First-principles data

charge-compensated Gd-doped tetragonal ZrO2 (P42/nmc) with Gd on 6.25% of cation sites and vacancies on 1.56% of O sites, Zr30Gd2O63 SQS supercell, one configuration, matched to the polar phase's (111) plane at 0% biaxial strain, own lowest-energy orientation by PBEsol (remark: not checked against measurements) → pseudocubic short-axis length 5.087 Å, median of the three pseudocubic lattice parameters 5.100 Å, longest pseudocubic lattice constant 5.186 Å